| Compound | Symmetry | Method | Remark | Result |
|---|---|---|---|---|
| Y3GaS6 | Cmc21 | r2SCAN meta-GGA | - | κph,a (300 K, r2SCAN BTE) 3.73 W/m-K; κph(300 K) parallel to b from the Peierls–Boltzmann equation at the r²SCAN level 2.72 W/m-K; κph ∥ c (300 K, BTE, r2SCAN) 4.03 W/m-K; Λ at κ_cum/κL = 0.5 (r2SCAN phonon BTE, 300 K) 52.2 nm; mean κ_lat at 300 K with no phonon–isotope scattering (r2SCAN phonon BTE) 3.50 W/m-K; four-phonon scattering fraction for heat-carrying modes at 300 K from the Boltzmann transport equation with r2SCAN 4.0 % |
| orthorhombic ZnSiN2 | Pna21 | r2SCAN meta-GGA | - | κph,a (300 K, r2SCAN BTE) 50.73 W/m-K; κph(300 K) parallel to b from the Peierls–Boltzmann equation at the r²SCAN level 52.18 W/m-K; κph ∥ c (300 K, BTE, r2SCAN) 60.24 W/m-K; Λ at κ_cum/κL = 0.5 (r2SCAN phonon BTE, 300 K) 701.4 nm; mean κ_lat at 300 K with no phonon–isotope scattering (r2SCAN phonon BTE) 56.23 W/m-K; four-phonon scattering fraction for heat-carrying modes at 300 K from the Boltzmann transport equation with r2SCAN 4.0 % |
| arsenopyrite-type FeSbS | - | r²SCAN+rVV10 | - | κph,a (300 K, r2SCAN BTE) 19.28 W/m-K; κph(300 K) parallel to b from the Peierls–Boltzmann equation at the r²SCAN level 16.81 W/m-K; κph ∥ c (300 K, BTE, r2SCAN) 19.46 W/m-K; Λ at κ_cum/κL = 0.5 (r2SCAN phonon BTE, 300 K) 135.1 nm; mean κ_lat at 300 K with no phonon–isotope scattering (r2SCAN phonon BTE) 18.37 W/m-K; four-phonon scattering fraction for heat-carrying modes at 300 K from the Boltzmann transport equation with r2SCAN 1.6 % |
| Mg2Cd3TeS4 | I-4m2 | r2SCAN meta-GGA | - | κph,a (300 K, r2SCAN BTE) 5.70 W/m-K; κph(300 K) parallel to b from the Peierls–Boltzmann equation at the r²SCAN level 5.70 W/m-K; κph ∥ c (300 K, BTE, r2SCAN) 2.24 W/m-K; Λ at κ_cum/κL = 0.5 (r2SCAN phonon BTE, 300 K) 42.3 nm; mean κ_lat at 300 K with no phonon–isotope scattering (r2SCAN phonon BTE) 4.66 W/m-K; four-phonon scattering fraction for heat-carrying modes at 300 K from the Boltzmann transport equation with r2SCAN 17.3 % |
| Li2HgSiTe4 | I-42m | r²SCAN+rVV10 | - | κph,a (300 K, r2SCAN BTE) 1.60 W/m-K; κph(300 K) parallel to b from the Peierls–Boltzmann equation at the r²SCAN level 1.60 W/m-K; κph ∥ c (300 K, BTE, r2SCAN) 1.08 W/m-K; Λ at κ_cum/κL = 0.5 (r2SCAN phonon BTE, 300 K) 12.7 nm; mean κ_lat at 300 K with no phonon–isotope scattering (r2SCAN phonon BTE) 1.45 W/m-K; four-phonon scattering fraction for heat-carrying modes at 300 K from the Boltzmann transport equation with r2SCAN 24.8 % |
| Bi2NiO6 | P4_2/mnm | r2SCAN meta-GGA | without scattering by electrons or spins | κph,a (300 K, r2SCAN BTE) 9.66 W/m-K; κph(300 K) parallel to b from the Peierls–Boltzmann equation at the r²SCAN level 9.66 W/m-K; κph ∥ c (300 K, BTE, r2SCAN) 10.02 W/m-K; mean κ_lat at 300 K with no phonon–isotope scattering (r2SCAN phonon BTE) 9.80 W/m-K; phonon thermal conductivity κph in the direction where it is highest, from the Boltzmann equation with r2SCAN at 300 K 10.02 W/m-K |
| Cd2Sn2Sb3P | C2 | r²SCAN+rVV10 | without scattering by electrons | κph,a (300 K, r2SCAN BTE) 4.37 W/m-K; κph(300 K) parallel to b from the Peierls–Boltzmann equation at the r²SCAN level 4.47 W/m-K; κph ∥ c (300 K, BTE, r2SCAN) 4.32 W/m-K; mean κ_lat at 300 K with no phonon–isotope scattering (r2SCAN phonon BTE) 4.42 W/m-K; phonon thermal conductivity κph in the direction where it is highest, from the Boltzmann equation with r2SCAN at 300 K 4.47 W/m-K |
| holmium aluminate | Pnma | r2SCAN meta-GGA | - | κph,a (300 K, r2SCAN BTE) 10.00 W/m-K; κph(300 K) parallel to b from the Peierls–Boltzmann equation at the r²SCAN level 12.60 W/m-K; κph ∥ c (300 K, BTE, r2SCAN) 11.98 W/m-K; Λ at κ_cum/κL = 0.5 (r2SCAN phonon BTE, 300 K) 90.6 nm; mean κ_lat at 300 K with no phonon–isotope scattering (r2SCAN phonon BTE) 11.56 W/m-K; four-phonon scattering fraction for heat-carrying modes at 300 K from the Boltzmann transport equation with r2SCAN 4.7 % |
| CdGaSbTe | R3m | r2SCAN meta-GGA | - | κph,a (300 K, r2SCAN BTE) 7.96 W/m-K; κph(300 K) parallel to b from the Peierls–Boltzmann equation at the r²SCAN level 7.96 W/m-K; κph ∥ c (300 K, BTE, r2SCAN) 6.20 W/m-K; Λ at κ_cum/κL = 0.5 (r2SCAN phonon BTE, 300 K) 60.9 nm; mean κ_lat at 300 K with no phonon–isotope scattering (r2SCAN phonon BTE) 7.52 W/m-K; four-phonon scattering fraction for heat-carrying modes at 300 K from the Boltzmann transport equation with r2SCAN 19.2 % |
| CuGaTeS | Cc | r2SCAN meta-GGA | - | κph,a (300 K, r2SCAN BTE) 8.15 W/m-K; κph(300 K) parallel to b from the Peierls–Boltzmann equation at the r²SCAN level 7.03 W/m-K; κph ∥ c (300 K, BTE, r2SCAN) 8.81 W/m-K; Λ at κ_cum/κL = 0.5 (r2SCAN phonon BTE, 300 K) 155.7 nm; mean κ_lat at 300 K with no phonon–isotope scattering (r2SCAN phonon BTE) 8.23 W/m-K; four-phonon scattering fraction for heat-carrying modes at 300 K from the Boltzmann transport equation with r2SCAN 11.8 % |
| Na2PtSe2 | Cmc2_1 | r²SCAN+rVV10 | - | κph,a (300 K, r2SCAN BTE) 4.84 W/m-K; κph(300 K) parallel to b from the Peierls–Boltzmann equation at the r²SCAN level 0.96 W/m-K; κph ∥ c (300 K, BTE, r2SCAN) 0.82 W/m-K; Λ at κ_cum/κL = 0.5 (r2SCAN phonon BTE, 300 K) 12.3 nm; mean κ_lat at 300 K with no phonon–isotope scattering (r2SCAN phonon BTE) 2.22 W/m-K; four-phonon scattering fraction for heat-carrying modes at 300 K from the Boltzmann transport equation with r2SCAN 13.1 % |
| Cs3FeO3 | P2_1/c | r2SCAN meta-GGA | without scattering by spins | κph,a (300 K, r2SCAN BTE) 0.48 W/m-K; κph(300 K) parallel to b from the Peierls–Boltzmann equation at the r²SCAN level 0.45 W/m-K; κph ∥ c (300 K, BTE, r2SCAN) 0.54 W/m-K; mean κ_lat at 300 K with no phonon–isotope scattering (r2SCAN phonon BTE) 0.50 W/m-K; phonon thermal conductivity κph in the direction where it is highest, from the Boltzmann equation with r2SCAN at 300 K 0.61 W/m-K |